First-principles data

At the DFT-r2SCAN level, an N dangling bond (backed by two Si) near the interface of Si3N4 on Si(001) (1.6 Å into the amorphous Si3N4 from interface 1, total charge 0, reaction: N-H → bare N + H in a nearby bond) (remark: one path at one site in one model; the bonds that change differ from those named; the products have a lower arrangement; only H's modes are counted; not checked against measurements) shows a zero-point correction to the forward barrier (with hydrogen) of -0.199 eV, a zero-point correction to the forward barrier (with deuterium) of -0.141 eV, a zero-point correction to the reverse barrier (with hydrogen) of -0.053 eV, a zero-point correction to the reverse barrier (with deuterium) of -0.038 eV, a zero-point correction to the reaction energy (with hydrogen) of -0.146 eV and a zero-point correction to the reaction energy (with deuterium) of -0.103 eV.

According to rev-vdW-DF2, an adatom of Al on free-standing puckered monolayer GeS has a most stable charge with Fermi level in mid gap of 1 e.

At the DFT-r2SCAN level, SiGe (F-43m) with Mg on 1.56% of the Si sites (3.7×10²⁰ cm⁻³) (ordered alloy, periodic array of neutral dopants, at the undoped r2SCAN lattice, no spin-orbit coupling) (remark: not checked against measurements; its carriers are neither clearly free nor bound; the valence band edge is ill-defined) shows a theoretical mean energy of the majority-spin impurity band in the gap (above the valence band edge) of 0.06 eV, a theoretical bottom of the majority-spin impurity band in the gap (above the valence band edge) of -0.03 eV, a theoretical top of the majority-spin impurity band in the gap (above the valence band edge) of 0.20 eV, a filling of the majority-spin impurity band in the gap of 38 %, a share on Mg of the majority-spin impurity band in the gap of 3 % and a share on Mg's neighbors of the majority-spin impurity band in the gap of 28 %.

At the HSE06 on r2SCAN+rVV10 geometries level, an unsupported (100) nanosheet comprising 7 cationic layers of antipolar Pbca-HfO2 (10.0 x 5.2 x 5.0 Å reference cell for hkl, uncovered surfaces) (remark: not checked against measurements) shows a magnitude of the difference between its faces' vacuum levels of 0.18 eV.

According to r2SCAN+rVV10, the reaction F* + BF2* → BF3 (ligand's removal by a reducing agent's fragment; following BF3 → BF2* + F*; the grafted B is bonded to two Co of the surface) on bare Co(0001) surface (0.84 nm² slab cell) (remark: not checked against measurements) has a reaction energy (to the separated products) of -0.03 eV, a reaction energy (to the adsorbed products, before desorption) of -0.26 eV and a desorption energy of the gaseous product of 0.22 eV.

At the r2SCAN+rVV10 level, a shorted capacitor of polar (Pca21) Hf0.5Zr0.5O2 (001) on Ti-ended TiN(111) and under Al(111) (8 cation planes thick, ordered alloy, rock-salt TiN and fcc Al strained to fit the film, abrupt single-domain model, polarization counted from cubic fluorite) (remark: not checked against measurements) shows a lower principal strain of the bottom electrode to fit the film (positive if tensile) of 1.2 %, a higher principal strain of the bottom electrode to fit the film (positive if tensile) of 1.4 %, a lower principal strain of the top electrode to fit the film (positive if tensile) of -6.9 % and a higher principal strain of the top electrode to fit the film (positive if tensile) of 3.2 %.

According to PBE0-D3(BJ)//ωB97X-D3(BJ), the gas-phase ligand exchange SiH2Cl2 + Si(CH3)3(N(CH3)2) → SiHCl2N(CH3)2 + SiH(CH3)3 (remark: not checked against measurements) has a reaction enthalpy at 298 K of -21.9 kJ/mol.

According to RPBE on r2SCAN+rVV10 geometries, one Cs atom on free-standing monolayer 1H-MoS2 with Re in place of one Mo (remark: the same calculation in r2SCAN+rVV10 missed its lab check) has a binding energy (at its deepest site, against the free atom, positive if bound) of 1.40 eV, an energy relative to the free atom (at the transition state for passing through) of 12.23 eV, an energy relative to an adatom on the pristine sheet (at its deepest site) of -0.02 eV and an energy relative to an adatom on the pristine sheet (at the transition state for passing through) of 13.61 eV.

At the ωB97M-V//ωB97X-D3(BJ) level, the gas-phase dissociation AsMe2(NEt2)⁺ → AsMe(NEt2)⁺ + CH3 (remark: not checked against measurements) shows a dissociation energy at 0 K of 1.63 eV.

At the RPBE//rev-vdW-DF2 level, AlH3(N(CH3)3) adsorbed on Al/Ni-terminated NiAl(110) precovered with 3.0 Me-amd per nm² (1.64 nm² cell, Me-amd: N,N'-dimethylacetamidinate) (remark: a rough estimate, and no saddle) shows an energy to press the molecule through the layer, relative to the gas of 2.51 eV.

According to r2SCAN+rVV10, the reaction NH3(g) → NH2* + H* (dissociative adsorption; NH2 goes to the Ga atom and H to the N atom) at two bonded surface atoms (bare Ga and bare N) on clean GaN:Mg (10-10) (one Mg on the closest like outermost-layer site not bonded to the site of interest) (1.32 nm² slab cell) (remark: this method missed its lab check on barriers; the adsorbed state is at another site) has an activation barrier (from the adsorbed state) of 0.93 eV.

At the r2SCAN+rVV10 level, a wurtzite Al0.67Sc0.33N(0001) thin-film capacitor with its top and bottom Pt(111) electrodes shorted together (8 cation planes thick, ordered alloy (minority cations in zigzag chains), epitaxially strained fcc Pt, ideally abrupt interfaces, single polar domain, Nb as the top electrode's first atomic plane, P up, toward the top interface) (remark: not checked against measurements; an electrode reconstructed) shows a shift of the top interface's electron barrier from the unmodified interface's of -0.54 eV.